Relaxed structures from a DFT study of Ru substituting for Al at the coincidence interface of NiAl(110) with bcc Ta(110)

They can include metastable forms and reference structures, such as a clean host or a free molecule. Learned potentials proposed many of the starting structures, and made any amorphous part.

A periodic cell (Al47Ni48RuTa36), relaxed in r2SCAN with the first 21 atoms held:
132
Lattice="8.5906 0 0 2.8635 8.0993 0 1.9081 0.719 25.8135" pbc="T T T"
Ta 4.364 1.773 21.035
Ta 7.228 1.773 21.035
Ta 10.091 1.773 21.035
Ta 4.667 7.039 21.037
Ta 7.531 7.039 21.037
Ta 10.395 7.039 21.037
Ta 3.089 4.404 21.104
Ta 5.953 4.404 21.104
Ta 8.816 4.404 21.104
Ni 4.522 8.462 23.332
Ni 7.386 8.462 23.332
Ni 10.249 8.462 23.332
Al 3.049 2.422 23.39
Al 5.913 2.422 23.39
Al 8.776 2.422 23.39
Ni 4.52 4.415 23.36
Ni 7.384 4.415 23.36
Ni 10.247 4.415 23.36
Al 5.99 6.406 23.39
Al 8.854 6.406 23.39
Al 11.718 6.406 23.39
Al 1.173 1.662 1.62
Al 4.036 1.663 1.621
Al 6.9 1.662 1.62
Ni 2.607 3.688 1.618
Ni 5.471 3.687 1.618
Ni 8.334 3.687 1.617
Al 4.042 5.713 1.618
Al 6.906 5.714 1.618
Al 9.768 5.713 1.618
Ni 5.471 7.737 1.615
Ni 8.335 7.739 1.615
Ni 11.198 7.737 1.615
Al 4.036 3.684 3.642
Al 6.903 3.685 3.641
Al 9.763 3.684 3.641
Ni 2.606 5.71 3.645
Ni 5.469 5.712 3.645
Ni 8.332 5.714 3.646
Al 4.038 7.733 3.646
Al 6.9 7.735 3.646
Al 9.763 7.734 3.646
Ni 2.603 1.655 3.653
Ni 5.468 1.659 3.653
Ni 8.333 1.653 3.652
Al 1.167 1.657 5.683
Al 4.036 1.658 5.681
Al 6.9 1.657 5.677
Ni 2.598 3.68 5.664
Ni 5.47 3.681 5.659
Ni 8.33 3.682 5.666
Al 4.033 5.708 5.673
Al 6.901 5.711 5.673
Al 9.761 5.71 5.674
Ni 5.466 7.737 5.678
Ni 8.328 7.737 5.675
Ni 11.196 7.734 5.673
Ni 2.599 1.659 7.708
Ni 5.481 1.654 7.713
Ni 8.311 1.665 7.723
Al 4.032 3.678 7.679
Al 6.893 3.678 7.689
Al 9.753 3.682 7.691
Ni 2.595 5.707 7.704
Ni 5.466 5.702 7.69
Ni 8.329 5.705 7.708
Al 4.031 7.732 7.714
Al 6.903 7.731 7.717
Al 9.763 7.731 7.706
Al 4.028 1.641 9.725
Al 9.758 1.647 9.726
Ni 5.456 3.637 9.686
Ni 2.591 3.666 9.692
Ni 8.304 3.653 9.71
Al 4.045 5.698 9.708
Al 6.882 5.698 9.714
Al 9.75 5.722 9.745
Ni 8.359 7.728 9.746
Ni 11.187 7.724 9.737
Al 6.894 1.606 9.833
Ni 5.47 7.741 9.757
Al 3.993 3.714 11.703
Al 6.818 3.696 11.716
Al 9.731 3.713 11.703
Ni 8.28 5.612 11.727
Ni 11.209 5.62 11.71
Al 4.007 7.703 11.749
Al 7.007 7.687 11.742
Ni 2.595 1.65 11.765
Ni 5.366 1.722 11.796
Ni 8.41 1.726 11.786
Ni 5.456 5.734 11.768
Ru 9.831 7.711 12.098
Ta 3.988 5.793 13.996
Ta 6.889 5.775 13.997
Ta 9.74 5.77 14.001
Ta 2.424 3.126 14.063
Ta 5.274 3.195 14.082
Ta 8.15 3.187 14.058
Ta 5.654 8.412 14.05
Ta 8.52 8.463 14.088
Ta 11.414 8.489 14.133
Ta 4.07 1.711 16.362
Ta 6.937 1.741 16.38
Ta 9.8 1.721 16.382
Ta 3.123 4.435 16.403
Ta 5.986 4.446 16.418
Ta 8.85 4.438 16.41
Ta 4.95 7.111 16.413
Ta 7.813 7.098 16.428
Ta 10.671 7.11 16.428
Ta 5.047 3.072 18.688
Ta 7.911 3.078 18.695
Ta 10.776 3.077 18.693
Ta 4.01 5.744 18.702
Ta 6.872 5.747 18.703
Ta 9.737 5.743 18.701
Ta 5.944 8.466 18.735
Ta 8.806 8.465 18.74
Ta 11.672 8.467 18.746
Ni 4.509 2.365 25.406
Ni 7.371 2.364 25.406
Ni 10.235 2.365 25.405
Al 5.949 4.411 25.406
Al 8.813 4.411 25.405
Al 11.677 4.411 25.406
Ni 4.528 6.46 25.404
Ni 7.392 6.459 25.405
Ni 10.255 6.459 25.404
Al 5.951 8.462 25.388
Al 8.814 8.461 25.388
Al 11.677 8.462 25.388

A periodic cell (Al47Ni48RuTa36), relaxed in r2SCAN with the first 21 atoms held:
132
Lattice="8.5906 0 0 2.8635 8.0993 0 1.9081 0.719 25.8135" pbc="T T T"
Ta 4.364 1.773 21.035
Ta 7.228 1.773 21.035
Ta 10.091 1.773 21.035
Ta 4.667 7.039 21.037
Ta 7.531 7.039 21.037
Ta 10.395 7.039 21.037
Ta 3.089 4.404 21.104
Ta 5.953 4.404 21.104
Ta 8.816 4.404 21.104
Ni 4.522 8.462 23.332
Ni 7.386 8.462 23.332
Ni 10.249 8.462 23.332
Al 3.049 2.422 23.39
Al 5.913 2.422 23.39
Al 8.776 2.422 23.39
Ni 4.52 4.415 23.36
Ni 7.384 4.415 23.36
Ni 10.247 4.415 23.36
Al 5.99 6.406 23.39
Al 8.854 6.406 23.39
Al 11.718 6.406 23.39
Al 1.181 1.695 1.62
Al 4.045 1.694 1.621
Al 6.909 1.695 1.62
Ni 2.616 3.718 1.625
Ni 5.479 3.72 1.625
Ni 8.343 3.72 1.625
Al 4.049 5.743 1.618
Al 6.914 5.744 1.618
Al 9.778 5.743 1.618
Ni 5.479 7.768 1.609
Ni 8.343 7.768 1.609
Ni 11.207 7.768 1.609
Ni 2.618 5.76 3.646
Ni 5.481 5.762 3.645
Ni 8.345 5.763 3.645
Al 4.047 7.782 3.636
Al 6.914 7.782 3.637
Al 9.778 7.782 3.636
Ni 2.617 1.701 3.653
Ni 5.482 1.705 3.653
Ni 8.343 1.707 3.652
Al 4.05 3.731 3.652
Al 6.912 3.734 3.652
Al 9.776 3.733 3.651
Al 1.185 1.721 5.677
Al 4.048 1.72 5.681
Al 6.919 1.72 5.683
Ni 2.621 3.739 5.683
Ni 5.483 3.74 5.686
Ni 8.344 3.742 5.681
Al 4.049 5.765 5.673
Al 6.917 5.767 5.674
Al 9.778 5.766 5.674
Ni 5.48 7.796 5.652
Ni 8.35 7.796 5.658
Ni 11.21 7.794 5.659
Ni 2.604 1.733 7.713
Ni 5.485 1.727 7.707
Ni 8.365 1.722 7.724
Al 4.045 3.756 7.72
Al 6.917 3.755 7.717
Al 9.775 3.755 7.708
Ni 2.618 5.782 7.709
Ni 5.482 5.784 7.692
Ni 8.353 5.78 7.705
Al 4.056 7.808 7.686
Al 6.916 7.807 7.677
Al 9.786 7.804 7.689
Al 6.915 1.749 9.727
Al 4.055 1.754 9.725
Ni 2.59 3.766 9.744
Ni 8.349 3.77 9.736
Al 4.065 5.799 9.716
Al 6.905 5.799 9.71
Al 9.789 5.773 9.748
Ni 8.356 7.83 9.69
Ni 11.234 7.844 9.708
Ni 5.491 7.859 9.685
Al 9.778 1.79 9.834
Ni 5.478 3.756 9.757
Al 3.941 3.82 11.74
Al 6.941 3.806 11.747
Ni 8.333 5.888 11.716
Ni 11.257 5.894 11.73
Al 4.13 7.809 11.718
Al 6.955 7.792 11.705
Al 9.807 7.794 11.704
Ni 2.716 1.685 11.796
Ni 8.259 1.683 11.79
Ni 5.483 1.761 11.765
Ni 5.491 5.769 11.77
Ru 9.707 3.794 12.095
Ta 5.302 3.115 14.047
Ta 6.955 5.736 13.996
Ta 4.056 5.755 13.999
Ta 9.793 5.76 14.004
Ta 8.133 3.035 14.129
Ta 2.437 3.062 14.082
Ta 5.679 8.331 14.088
Ta 11.395 8.337 14.062
Ta 8.53 8.402 14.064
Ta 4.045 1.7 16.361
Ta 6.908 1.69 16.382
Ta 9.77 1.67 16.377
Ta 3.119 4.425 16.418
Ta 5.984 4.411 16.404
Ta 8.852 4.416 16.418
Ta 4.948 7.076 16.428
Ta 7.81 7.089 16.412
Ta 10.675 7.084 16.42
Ta 5.035 3.067 18.689
Ta 7.897 3.067 18.696
Ta 10.761 3.068 18.692
Ta 4.003 5.733 18.704
Ta 6.868 5.736 18.704
Ta 9.731 5.737 18.702
Ta 5.932 8.458 18.734
Ta 8.793 8.456 18.739
Ta 11.657 8.456 18.742
Ni 4.512 2.377 25.405
Ni 7.376 2.376 25.406
Ni 10.239 2.376 25.405
Al 5.954 4.424 25.408
Al 8.817 4.424 25.408
Al 11.681 4.424 25.409
Ni 4.532 6.471 25.403
Ni 7.395 6.472 25.405
Ni 10.259 6.47 25.404
Al 5.954 8.475 25.385
Al 8.818 8.474 25.386
Al 11.682 8.474 25.385

A periodic cell (Al47Ni48RuTa36), relaxed in r2SCAN with the first 21 atoms held:
132
Lattice="8.5906 0 0 2.8635 8.0993 0 1.9081 0.719 25.8135" pbc="T T T"
Ta 4.364 1.773 21.035
Ta 7.228 1.773 21.035
Ta 10.091 1.773 21.035
Ta 4.667 7.039 21.037
Ta 7.531 7.039 21.037
Ta 10.395 7.039 21.037
Ta 3.089 4.404 21.104
Ta 5.953 4.404 21.104
Ta 8.816 4.404 21.104
Ni 4.522 8.462 23.332
Ni 7.386 8.462 23.332
Ni 10.249 8.462 23.332
Al 3.049 2.422 23.39
Al 5.913 2.422 23.39
Al 8.776 2.422 23.39
Ni 4.52 4.415 23.36
Ni 7.384 4.415 23.36
Ni 10.247 4.415 23.36
Al 5.99 6.406 23.39
Al 8.854 6.406 23.39
Al 11.718 6.406 23.39
Al 1.176 1.678 1.616
Al 4.041 1.677 1.617
Al 6.907 1.676 1.616
Ni 2.613 3.7 1.612
Ni 5.477 3.699 1.619
Ni 8.339 3.702 1.616
Al 4.049 5.726 1.61
Al 6.909 5.727 1.61
Al 9.774 5.727 1.61
Ni 5.475 7.754 1.61
Ni 8.339 7.753 1.604
Ni 11.204 7.751 1.607
Ni 2.61 1.681 3.647
Ni 5.478 1.675 3.646
Al 4.042 3.706 3.638
Al 6.91 3.705 3.639
Al 9.772 3.708 3.638
Ni 2.616 5.737 3.63
Ni 5.476 5.734 3.64
Ni 8.337 5.732 3.63
Al 4.042 7.757 3.635
Al 6.911 7.756 3.633
Al 9.771 7.755 3.633
Ni 8.34 1.679 3.654
Al 1.179 1.693 5.676
Al 4.045 1.685 5.667
Al 6.909 1.678 5.675
Ni 2.607 3.706 5.666
Ni 5.478 3.695 5.656
Ni 8.345 3.701 5.671
Al 4.056 5.735 5.657
Al 6.897 5.735 5.657
Al 9.772 5.734 5.65
Ni 5.475 7.775 5.651
Ni 8.347 7.763 5.66
Ni 11.199 7.769 5.666
Ni 2.655 5.734 7.628
Ni 8.299 5.737 7.627
Ni 2.608 1.699 7.69
Ni 5.482 1.679 7.689
Ni 8.339 1.689 7.693
Al 4.053 3.709 7.681
Al 6.897 3.709 7.683
Al 9.767 3.762 7.738
Ni 5.477 5.741 7.723
Al 9.776 7.714 7.741
Al 4.054 7.769 7.684
Al 6.903 7.769 7.682
Al 4.044 1.698 9.739
Al 6.895 1.707 9.739
Al 9.783 1.69 9.738
Ni 2.643 3.634 9.711
Ni 8.291 3.644 9.713
Ni 5.465 3.74 9.715
Al 3.958 5.748 9.722
Al 6.996 5.749 9.723
Ru 9.773 5.749 9.709
Ni 5.488 7.756 9.714
Ni 8.311 7.862 9.721
Ni 11.251 7.853 9.721
Al 4.017 3.761 11.735
Al 6.865 3.757 11.736
Al 9.739 3.808 11.671
Ni 5.477 5.752 11.727
Al 6.934 7.75 11.739
Al 9.807 7.707 11.678
Al 4.093 7.753 11.74
Ni 2.608 1.716 11.808
Ni 5.474 1.699 11.806
Ni 8.339 1.707 11.797
Ni 8.319 5.757 11.845
Ni 11.229 5.761 11.845
Ta 4.056 5.766 14.027
Ta 6.897 5.764 14.026
Ta 9.771 5.764 14.03
Ta 2.468 3.136 14.075
Ta 5.339 3.13 14.088
Ta 8.204 3.133 14.074
Ta 5.626 8.398 14.095
Ta 8.496 8.393 14.079
Ta 11.352 8.393 14.079
Ta 4.064 1.708 16.379
Ta 6.926 1.707 16.376
Ta 9.79 1.708 16.376
Ta 3.122 4.428 16.417
Ta 5.985 4.427 16.423
Ta 8.849 4.428 16.416
Ta 4.952 7.1 16.434
Ta 7.815 7.099 16.427
Ta 10.678 7.098 16.427
Ta 5.045 3.072 18.696
Ta 7.908 3.074 18.695
Ta 10.772 3.073 18.695
Ta 4.008 5.742 18.706
Ta 6.873 5.742 18.706
Ta 9.736 5.742 18.705
Ta 5.935 8.465 18.743
Ta 8.798 8.463 18.741
Ta 11.661 8.464 18.741
Ni 4.511 2.371 25.404
Ni 7.374 2.37 25.404
Ni 10.238 2.369 25.403
Al 5.954 4.417 25.404
Al 8.816 4.417 25.405
Al 11.678 4.417 25.404
Ni 4.53 6.463 25.399
Ni 7.394 6.465 25.399
Ni 10.258 6.466 25.399
Al 5.953 8.467 25.384
Al 8.815 8.468 25.384
Al 11.681 8.467 25.384

A periodic cell (Al47Ni48RuTa36), relaxed in r2SCAN with the first 21 atoms held:
132
Lattice="8.5906 0 0 2.8635 8.0993 0 1.9081 0.719 25.8135" pbc="T T T"
Ta 4.364 1.773 21.035
Ta 7.228 1.773 21.035
Ta 10.091 1.773 21.035
Ta 4.667 7.039 21.037
Ta 7.531 7.039 21.037
Ta 10.395 7.039 21.037
Ta 3.089 4.404 21.104
Ta 5.953 4.404 21.104
Ta 8.816 4.404 21.104
Ni 4.522 8.462 23.332
Ni 7.386 8.462 23.332
Ni 10.249 8.462 23.332
Al 3.049 2.422 23.39
Al 5.913 2.422 23.39
Al 8.776 2.422 23.39
Ni 4.52 4.415 23.36
Ni 7.384 4.415 23.36
Ni 10.247 4.415 23.36
Al 5.99 6.406 23.39
Al 8.854 6.406 23.39
Al 11.718 6.406 23.39
Al 1.177 1.677 1.615
Al 4.043 1.676 1.615
Al 6.903 1.678 1.615
Ni 2.615 3.699 1.616
Ni 5.474 3.702 1.619
Ni 8.338 3.704 1.615
Al 4.044 5.727 1.615
Al 6.91 5.726 1.615
Al 9.776 5.726 1.615
Ni 5.477 7.749 1.604
Ni 8.341 7.75 1.608
Ni 11.2 7.753 1.605
Ni 2.615 1.676 3.641
Ni 8.336 1.678 3.641
Al 4.039 3.705 3.644
Al 6.911 3.706 3.642
Al 9.772 3.704 3.639
Ni 2.612 5.734 3.645
Ni 5.472 5.736 3.64
Ni 8.343 5.732 3.64
Al 4.043 7.756 3.632
Al 6.905 7.755 3.634
Al 9.775 7.755 3.636
Ni 5.475 1.677 3.651
Ni 8.341 7.755 5.65
Al 1.181 1.684 5.66
Al 4.043 1.686 5.674
Al 6.907 1.684 5.674
Ni 2.599 3.715 5.682
Ni 5.474 3.713 5.661
Ni 8.351 3.706 5.674
Al 4.043 5.737 5.667
Al 6.908 5.733 5.657
Al 9.771 5.73 5.667
Ni 5.465 7.761 5.661
Ni 11.212 7.753 5.669
Ni 2.614 1.682 7.677
Ni 5.475 1.69 7.715
Ni 8.337 1.686 7.676
Al 4.05 3.718 7.678
Al 6.895 3.716 7.676
Ni 2.61 5.738 7.686
Ni 8.341 5.721 7.677
Ni 5.475 5.755 7.676
Al 4.046 7.803 7.74
Al 6.922 7.761 7.67
Al 9.763 7.759 7.673
Al 9.768 3.669 7.756
Al 3.981 1.698 9.731
Al 6.968 1.697 9.729
Ni 5.468 3.675 9.697
Ni 2.671 3.769 9.697
Ni 8.26 3.774 9.707
Al 9.758 5.745 9.712
Al 4.058 5.752 9.711
Al 6.907 5.751 9.714
Ni 5.544 7.725 9.691
Ni 11.152 7.727 9.684
Ni 8.346 7.823 9.696
Ru 9.769 1.703 9.852
Al 9.742 3.68 11.675
Al 4.03 3.8 11.721
Al 6.833 3.797 11.735
Al 6.979 7.723 11.733
Al 9.788 7.719 11.718
Al 4.074 7.838 11.672
Ni 5.473 1.709 11.772
Ni 8.362 5.708 11.775
Ni 5.454 5.812 11.776
Ni 11.204 5.759 11.761
Ni 2.757 1.718 11.884
Ni 8.19 1.707 11.882
Ta 4.046 5.769 14.009
Ta 6.906 5.768 14.018
Ta 9.767 5.77 14.009
Ta 5.32 3.127 14.071
Ta 8.189 3.141 14.09
Ta 2.469 3.152 14.089
Ta 5.634 8.394 14.094
Ta 8.503 8.405 14.072
Ta 11.355 8.385 14.091
Ta 4.063 1.712 16.379
Ta 6.922 1.71 16.378
Ta 9.788 1.712 16.373
Ta 3.121 4.433 16.416
Ta 5.985 4.429 16.413
Ta 8.846 4.435 16.416
Ta 4.949 7.099 16.426
Ta 7.81 7.104 16.422
Ta 10.674 7.101 16.426
Ta 5.045 3.075 18.695
Ta 7.906 3.074 18.694
Ta 10.769 3.075 18.696
Ta 4.007 5.742 18.704
Ta 6.871 5.744 18.701
Ta 9.734 5.745 18.704
Ta 5.933 8.466 18.741
Ta 8.796 8.466 18.741
Ta 11.661 8.465 18.741
Ni 4.511 2.369 25.403
Ni 7.374 2.37 25.402
Ni 10.237 2.372 25.402
Al 5.952 4.417 25.405
Al 8.814 4.417 25.405
Al 11.68 4.417 25.405
Ni 4.53 6.465 25.402
Ni 7.394 6.466 25.404
Ni 10.257 6.464 25.404
Al 5.952 8.468 25.384
Al 8.817 8.467 25.384
Al 11.68 8.468 25.384

A slab (Al47Ni48RuTa36), relaxed in r2SCAN with the first 21 atoms held:
132
Lattice="8.5906 0 0 2.8635 8.0993 0 0 0 36.48" pbc="T T F"
Ta 1.503 1.775 13.38
Ta 4.367 1.775 13.38
Ta 7.23 1.775 13.38
Ta 3.086 4.408 13.448
Ta 5.95 4.408 13.448
Ta 8.814 4.408 13.448
Ta 4.67 7.041 13.38
Ta 7.533 7.041 13.38
Ta 10.397 7.041 13.38
Ni 1.654 0.359 15.676
Ni 4.518 0.359 15.676
Ni 7.381 0.359 15.676
Al 3.048 2.416 15.734
Al 5.911 2.416 15.734
Al 8.775 2.416 15.734
Ni 1.654 4.408 15.704
Ni 4.518 4.408 15.704
Ni 7.382 4.408 15.704
Al 3.125 6.4 15.734
Al 5.989 6.4 15.734
Al 8.852 6.4 15.734
Ta 0.223 0.359 6.505
Ta 3.086 0.358 6.505
Ta 5.95 0.358 6.505
Ta 2.13 3.047 6.504
Ta 4.994 3.047 6.504
Ta 7.857 3.047 6.504
Ta 4.043 5.769 6.504
Ta 6.906 5.769 6.504
Ta 9.77 5.769 6.504
Ta 1.19 1.706 8.745
Ta 4.053 1.705 8.745
Ta 6.917 1.705 8.745
Ta 3.087 4.408 8.727
Ta 5.95 4.408 8.727
Ta 8.814 4.408 8.727
Ta 4.983 7.111 8.745
Ta 7.846 7.111 8.745
Ta 10.71 7.111 8.745
Ta 2.167 3.079 11.049
Ta 5.031 3.079 11.049
Ta 7.894 3.079 11.049
Ta 4.006 5.737 11.049
Ta 6.87 5.737 11.049
Ta 9.733 5.737 11.049
Ta 0.223 0.358 11.101
Ta 3.086 0.358 11.101
Ta 5.95 0.358 11.101
Al 0.223 0.36 17.728
Al 3.087 0.359 17.729
Al 5.949 0.36 17.73
Ni 1.645 2.361 17.747
Ni 4.509 2.361 17.749
Ni 7.372 2.362 17.749
Al 3.086 4.408 17.749
Ni 4.528 6.455 17.743
Ni 7.392 6.457 17.743
Ni 10.256 6.458 17.743
Al 5.951 4.409 17.75
Al 8.813 4.409 17.75
Ni 1.654 0.359 19.765
Ni 4.517 0.36 19.77
Ni 7.383 0.363 19.766
Al 3.082 2.385 19.775
Al 5.947 2.386 19.776
Al 8.813 2.386 19.775
Ni 1.655 4.411 19.774
Ni 4.517 4.407 19.774
Ni 7.383 4.41 19.778
Al 3.089 6.434 19.768
Al 5.953 6.433 19.768
Al 8.816 6.435 19.768
Al 0.224 0.361 21.796
Al 3.081 0.362 21.794
Al 5.955 0.363 21.794
Ni 1.654 2.383 21.807
Ni 4.514 2.384 21.803
Ni 7.385 2.381 21.803
Al 3.086 4.412 21.8
Al 5.945 4.41 21.798
Al 8.819 4.411 21.799
Ni 4.517 6.441 21.789
Ni 7.382 6.441 21.791
Ni 10.248 6.44 21.789
Ni 1.647 0.369 23.832
Ni 4.514 0.376 23.803
Ni 7.392 0.368 23.827
Al 3.083 2.395 23.831
Al 5.95 2.388 23.822
Al 8.817 2.381 23.831
Ni 1.663 4.407 23.84
Ni 4.508 4.408 23.834
Ni 7.386 4.4 23.81
Al 3.087 6.437 23.822
Al 5.955 6.435 23.808
Al 8.809 6.439 23.808
Al 3.099 0.372 25.833
Al 5.93 0.374 25.83
Al 5.97 4.404 25.833
Al 8.801 4.406 25.836
Ni 4.572 6.431 25.814
Ni 7.382 6.439 25.842
Ni 10.191 6.448 25.814
Al 0.23 0.303 25.913
Ni 1.655 2.388 25.859
Ni 4.508 2.411 25.853
Ni 7.392 2.366 25.852
Al 3.079 4.475 25.917
Ni 1.741 0.395 27.867
Ni 4.515 0.369 27.862
Ni 7.299 0.39 27.86
Al 3.094 2.407 27.88
Al 5.95 2.388 27.882
Al 8.805 2.37 27.879
Ni 1.566 4.383 27.87
Ni 4.602 4.387 27.864
Ni 7.384 4.409 27.865
Ru 3.087 6.438 27.91
Al 5.942 6.44 27.854
Al 8.821 6.438 27.854
Ni 1.654 2.388 29.796
Ni 4.518 2.408 29.808
Ni 7.382 2.369 29.808
Ni 4.645 6.438 29.807
Ni 7.382 6.438 29.8
Ni 10.119 6.438 29.806
Al 0.225 0.309 29.861
Al 3.084 4.467 29.861
Al 3.105 0.379 30.014
Al 5.928 0.373 30.012
Al 5.972 4.404 30.013
Al 8.795 4.398 30.015

A slab (Al47Ni48RuTa36), relaxed in r2SCAN with the first 21 atoms held:
132
Lattice="8.5906 0 0 2.8635 8.0993 0 0 0 36.48" pbc="T T F"
Ta 1.503 1.775 13.38
Ta 4.367 1.775 13.38
Ta 7.23 1.775 13.38
Ta 3.086 4.408 13.448
Ta 5.95 4.408 13.448
Ta 8.814 4.408 13.448
Ta 4.67 7.041 13.38
Ta 7.533 7.041 13.38
Ta 10.397 7.041 13.38
Ni 1.654 0.359 15.676
Ni 4.518 0.359 15.676
Ni 7.381 0.359 15.676
Al 3.048 2.416 15.734
Al 5.911 2.416 15.734
Al 8.775 2.416 15.734
Ni 1.654 4.408 15.704
Ni 4.518 4.408 15.704
Ni 7.382 4.408 15.704
Al 3.125 6.4 15.734
Al 5.989 6.4 15.734
Al 8.852 6.4 15.734
Ta 0.223 0.358 6.505
Ta 3.087 0.358 6.506
Ta 5.95 0.358 6.505
Ta 2.131 3.046 6.504
Ta 4.994 3.046 6.504
Ta 7.858 3.047 6.504
Ta 4.043 5.769 6.504
Ta 6.906 5.769 6.504
Ta 9.77 5.769 6.504
Ta 1.19 1.705 8.745
Ta 4.054 1.705 8.745
Ta 6.917 1.705 8.745
Ta 3.087 4.408 8.727
Ta 5.95 4.408 8.727
Ta 8.814 4.408 8.727
Ta 4.983 7.11 8.745
Ta 7.847 7.11 8.745
Ta 10.71 7.11 8.745
Ta 2.167 3.079 11.049
Ta 5.031 3.079 11.049
Ta 7.894 3.079 11.049
Ta 4.006 5.737 11.049
Ta 6.87 5.737 11.049
Ta 9.734 5.737 11.049
Ta 0.223 0.358 11.101
Ta 3.087 0.358 11.101
Ta 5.95 0.358 11.101
Al 0.223 0.358 17.728
Al 3.087 0.358 17.727
Al 5.95 0.359 17.728
Ni 1.644 2.36 17.747
Ni 4.508 2.361 17.746
Ni 7.372 2.361 17.747
Al 3.086 4.408 17.749
Al 5.95 4.408 17.749
Al 8.814 4.408 17.749
Ni 4.528 6.455 17.747
Ni 7.392 6.455 17.746
Ni 10.255 6.456 17.747
Ni 1.655 0.356 19.764
Ni 4.518 0.358 19.763
Ni 7.381 0.36 19.764
Al 3.085 2.384 19.773
Al 5.944 2.384 19.771
Al 8.812 2.383 19.773
Ni 1.655 4.408 19.775
Ni 4.518 4.41 19.774
Ni 7.381 4.406 19.774
Al 3.088 6.432 19.773
Al 5.955 6.432 19.771
Al 8.815 6.432 19.773
Al 0.223 0.358 21.791
Al 3.093 0.359 21.792
Al 5.943 0.358 21.792
Ni 1.658 2.379 21.796
Ni 4.517 2.385 21.801
Ni 7.377 2.377 21.791
Al 3.085 4.41 21.8
Al 5.95 4.408 21.8
Al 8.814 4.405 21.8
Ni 4.522 6.439 21.791
Ni 7.383 6.431 21.801
Ni 10.241 6.437 21.796
Ni 1.664 0.363 23.804
Ni 4.518 0.358 23.835
Ni 7.372 0.354 23.804
Al 3.088 2.384 23.829
Al 5.948 2.382 23.825
Al 8.812 2.383 23.814
Ni 1.655 4.408 23.835
Ni 4.518 4.412 23.827
Ni 7.382 4.404 23.827
Al 3.087 6.433 23.814
Al 5.951 6.434 23.825
Al 8.811 6.431 23.829
Al 0.223 0.358 25.807
Ni 7.389 2.388 25.847
Al 3.086 4.406 25.848
Al 5.95 4.408 25.84
Al 8.814 4.41 25.848
Ni 4.51 6.428 25.847
Al 3.089 0.358 25.856
Al 5.947 0.358 25.856
Ni 1.644 2.386 25.856
Ni 4.521 2.385 25.873
Ni 7.378 6.43 25.873
Ni 10.256 6.429 25.856
Ni 1.63 0.357 27.814
Ni 7.406 0.359 27.814
Ni 4.526 4.391 27.849
Ni 7.374 4.425 27.849
Ni 4.518 0.358 27.918
Al 3.075 2.377 27.881
Al 5.966 2.379 27.88
Al 8.81 2.371 27.888
Ni 1.655 4.408 27.854
Al 3.09 6.445 27.888
Al 5.934 6.437 27.88
Al 8.825 6.438 27.881
Ni 4.526 2.335 29.788
Ni 1.621 2.435 29.815
Ni 7.409 2.441 29.813
Ni 4.491 6.375 29.813
Ni 10.279 6.381 29.815
Ni 7.374 6.48 29.788
Ru 0.223 0.358 29.925
Al 2.954 0.358 29.978
Al 6.082 0.358 29.977
Al 3.101 4.371 29.957
Al 5.95 4.408 29.963
Al 8.799 4.444 29.957
